Calculated properties

monoclinic Na2MgMnF6 (#14) by r2SCAN+U, with HSE06's ε∞ => static dielectric constant κ 9.0
trigonal AgTe2 (#164) by r²SCAN => spin polarization of the current (negative for minority spin) 0.00 %, min. plasma freq. over all directions 6.42 eV, free-carrier plasma frequency along the direction where it is highest 7.73 eV, ρλ figure of merit 11.2 10⁻¹⁶ Ω m², resistivity times electron mean free path along the axis where the product is smallest 9.3 10⁻¹⁶ Ω m², product of bulk resistivity and mean free path along the least favourable axis 12.4 10⁻¹⁶ Ω m²
CsAgTe (P63/mmc) by DD-RSH-CAM with spin-orbit coupling => offset of the lowest direct gap above the band gap calculated with DD-RSH-CAM 0.00 eV
tetragonal ordered Sr0.5Ca0.5O (#123) by PBEsol, with HSE06's band energies => weighted electron mobility μ(m*_DOS/me)^(3/2) 51 cm2/V·s, electron mobility along [001] (tetragonal) or [0001] (trigonal or hexagonal) 40 cm2/V·s
tetragonal tungsten bronze Ba3Ta5O15 by r²SCAN => ΔHf -3.27 eV atom⁻¹
orthorhombic LaMnO3 (#62) by r²SCAN => G-modulus 71 GPa, elastic modulus 186 GPa
Sc3In3Te4I4 (R3m), (01-15) surface by r2SCAN+rVV10 => surface energy per unit area 0.24 J/m²
tetragonal SiBC2 (#115) by r2SCAN, from the Fermi surface => ⟨ωp⟩ 6.50 eV